Calculated properties

PBEsol ΔSCF on r2SCAN+rVV10 geometries predicts that a surface Zn atom (bonded to 3 O, and to O of the adsorbate; 1.2 Å below the adsorbate-free surface's top heavy atom; one of 2 alike) beside intact adsorbed H2O2 on hydroxylated (0001) surface of wurtzite ZnO with 5.6 bridging OH groups per nm² (surface coverage 0.92 nm⁻²) (remark: the slab has an unscreened polarization field; the slab's own field lowers the top's lines by roughly 0.2 eV against the substrate's; its calibration, in a metal, may not carry over; at best metastable, as a reacted form is lower; a bond of the surface opens) has a Zn 2p3/2 BE (vs. E<sub>vac</sub> of the adsorbate-free surface, one-point calibration to experiment) of 1024.15 eV.
RPBE ΔSCF on r2SCAN+rVV10 geometries gives a Zn atom (in C2H5Zn; bonded to C, and to 3 Ni of the surface) of the adsorbed product of the step ZnEt2 → ZnEt* + Et* on clean (111) surface of nickel (surface coverage 1.20 nm⁻²) (remark: its lab check passed, but had no case like this; its calibration, in a metal, may not carry over; the product may have lower forms) a Zn 2p3/2 binding energy (referenced to the Fermi level, calibrated to one measured line) of 1020.99 eV.